{"formula": "Sr2InNbO6", "sg": "P21/c", "case": "Ti on Nb's site", "xc": "HSE06", "remark": "further charges may be stable", "(+1/−1) transition level above the valence band [eV]": 1.14, "(+1/−1) transition level below the conduction band [eV]": 4.14}
{"formula": "CaGeSiO5", "sg": "C2/c", "case": "N on O's site, site 8f at 0.19 0.43 0.91", "xc": "r2SCAN with HSE06 band edges", "emission FWHM at 300 K for electron capture in charge state 0 [eV]": 0.81}